First-principles data

When the gas-phase dissociation PH2(OtBu)⁺ → PH(OtBu) + H⁺ is calculated with ωB97M-V//ωB97X-D3(BJ) (remark: not checked against measurements), the reaction energy for dissociation at 0 K is 8.29 eV.
We ran detailed balance with unit sticking on RPBE//rev-vdW-DF2 on AlHCl2 on Al/Ir-terminated IrAl(110) (remark: the same calculation in rev-vdW-DF2 missed its lab check on binding energies; a bond is so stretched that an adsorbate may be little more than its pieces) and found that its lg(k_des/s⁻¹) at T = 200 °C is -7.1, its lg(k_des/s⁻¹) at T = 300 °C is -3.0 and its lg(k_des/s⁻¹) at T = 400 °C is -0.1.
We ran HSE06 at r²SCAN's lattice on the S–N complex (S_N–N_i) in hexagonal gallium nitride (charge 0, Cs symmetry, local vibrational mode: the 2nd highest of 4) and found that its harmonic wavenumber is 823 1/cm.
We ran LAK on r²SCAN geometries on an O atom (bonded to 3 In; 2.91 Å from the defect) at an O vacancy holding one H (charge +1; as H on metal; the missing O was bonded to 3 In and 1 Ga; nearest metals Ga at 1.9 Å, In at 2.2 Å, In at 2.4 Å, In at 2.6 Å and Zn at 3.3 Å) in amorphous InGaZnO4 of low density (5.53 g/cm³) (remark: such values missed their lab check; a learned potential made the glass; includes a lasting rearrangement of the glass) and found that its C_Q(¹⁷O) is 4.74 MHz.
We ran r2SCAN on rhodium (space group Fm-3m, #225) (remark: not checked against measurements) and found that its area-normalised bulk conductance in the ballistic limit ([011] direction, 300 K) is 2.31 ×10¹⁵ S/m².
We ran r²SCAN+rVV10 on a neutral Ge atom on Si's site in H-covered Si(001)-2×1, strained by −1.5% in its plane (2.29 nm² cell) and found that its average bond length between a Ge atom in the sixth atomic layer and its host neighbors is 2.37 Å and its mean length of the Ge atom's bonds to the host (in the ninth atomic layer) is 2.37 Å.
We ran PW6B95-D3(BJ)//ωB97X-D3(BJ) on the pre-reaction complex of the gas-phase ligand exchange Rh(CH2CHCH2)(CO)2 + Zn(C2H5)2 → Rh(C2H5)(CO)2 + Zn(CH2CHCH2)(C2H5) (singlet) (remark: not checked against measurements) and found that its ΔH_298 with respect to the isolated reactants is -32.5 kJ/mol.
When the Ga–H complex (Ga_Si–H_i) in diamond cubic silicon (charge 0, Cs symmetry, atom: the defect's H, with 1 Si and 1 Ga as neighbours) is calculated with r2SCAN, the angle at the hydrogen atom between its bonds to Si and Ga is 163 degrees.